First-principles data

bare Cu(111), reaction [C6H6N]* + Ta(NMe2)5 → NMe2* + [C6H6N]Ta(NMe2)4 (Ta(NMe2)5 = pentakis(dimethylamido)tantalum) at a full inhibitor layer of aniline (bound by aniline → C6H6N* + ½ H2; 5.4 per nm²), less one molecule per cell,, 1.48 nm² cell; optB88-vdW//r²SCAN+rVV10 (remark: not checked against measurements; a surface atom is drawn up, over an unknown barrier; an inhibitor lifts off the surface, over an unknown barrier; from a constrained structure, not a true saddle; the products lie above the transition state); TS energy relative to separated reactants: 0.89 eV
hydroxylated monoclinic HfO2(-111) surface with 2.3 terminal and 2.3 bridging OH groups per nm², reaction O-H* + HfCp(NMe2)3 → O-Hf(C5H5)(NMe2)2* + HNMe2 (HfCp(NMe2)3 = (cyclopentadienyl)tris(dimethylamido)hafnium), 1.31 nm² cell, gas at 10 Pa; transition-state theory on rev-vdW-DF2//r²SCAN+rVV10 (remark: this method missed its lab check on sticking probabilities; a lower path may exist); common logarithm of the rate coefficient for the reverse process (per second) at 250 °C: 9.7; log10 γ (γ = reaction probability per collision) at 250 °C: -0.1
methylated amorphous SiO2 with 2.8 Si-CH3/nm² and 1.4 OH/nm² (model of SiOCH), reaction Ru(acac)2(CO)2 → Ru(acac)2(CO)* + CO (Ru(acac)2(CO)2 = bis(acetylacetonato)dicarbonylruthenium) at a full inhibitor layer of acetic acid (bound by AcOH + OH* → C2H3O2* + H2O; 0.7 per nm²), 1.45 nm² cell; r²SCAN+rVV10 (remark: one patch of a glass that a learned potential made; the slab may have a lower form); TS bond length of the reacting Ru–O pair: 2.96 Å; TS bond length of the reacting Ru–C pair: 3.11 Å
pristine (100) surface of TiN, reaction C2H3O2* + H2 → AcOH + H* at a full inhibitor layer of acetic acid (bound by AcOH → C2H3O2* + ½ H2; 5.6 per nm²), 1.78 nm² cell, gas at 10 Pa; transition-state theory on optB88-vdW//r²SCAN+rVV10 (remark: r2SCAN+rVV10 missed its lab check on layers' densities and losses); EA (Arrhenius) for volatile product desorption at 250 °C: 1.83 eV; lg(k_des/s⁻¹) for gaseous product desorption, T = 250 °C: 0.3